Crystal	Symmetry	Functional	Result
Mo3O9·H2O	Cm, no. 8	r²SCAN+rVV10	D_calc 4.20 g/cm³; decomposition energy ΔEd (compound minus competing phases) 6 meV atom⁻¹; cohesive energy 5.30 eV/atom
BaTi2O5	C2/m, no. 12	r²SCAN	E_form -3.39 eV/atom